At the rev-vdW-DF2 level, Al(CH3)2Cl2 on Al/Sc-terminated Al3Sc(111) (remark: some starts fell apart, so it may be short-lived) shows a shortest bond from adsorbate Cl to surface Sc of 2.62 Å, a Al-C bond length within the adsorbate of 1.95 Å and a longest Al-Cl bond length within the adsorbate of 2.35 Å.